Simulation summary

With r2SCAN, we obtain for LiBiTeO6 in Imma (+1.5% biaxial strain in the (001) plane, other dimensions held) a hole mass (harmonic mean over directions) of 3.169 m_e, an energy relative to the unstrained cell of 5.003 meV/atom and a mean in-plane stress, positive in tension of 3.348 GPa.

Calculations on V5Ga3Al in P63/mcm with PBE yield a volume of 14.2 Å³/atom.